Ba2Mg8Mn3Rh6Pd6 (R-3m, #166) by r2SCAN+rVV10 -> atomic volume 18.1 Å³ per atom
Hf5O9S (P-1, #2) by r2SCAN -> atomic volume 12.0 Å³ per atom
Li2MgPd2 (R-3m) by r2SCAN -> atomic volume 14.9 Å³ per atom
CuHg2AlTe4 (I-4, #82) by r2SCAN+rVV10 -> atomic volume 30.6 Å³ per atom